Computed values

r²SCAN+rVV10//rev-vdW-DF2 predicts that gaseous ZnBr2 in the saturated vapor over solid ZnBr2 (framework phase, space-group symmetry I41/acd, 16 f.u. in the primitive cell) (remark: the same calculation in rev-vdW-DF2 missed its lab check on differences between like compounds; melting and decomposition are ignored) has a mole fraction (at the temperature where the vapor pressure is 1 Torr) of 0.98. r²SCAN+rVV10//rev-vdW-DF2 predicts that gaseous Hf2(acac)2(OiPr)6 in the saturated vapor over solid Hf2(acac)2(OiPr)6 (hypothetical P-1 molecular crystal with the packing of its Zr counterpart, primitive cell with Z = 1) (remark: the same calculation in rev-vdW-DF2 missed its lab check on differences between like compounds; melting and decomposition are ignored) has a mole fraction (at the temperature where the vapor pressure is 1 Torr) of 1.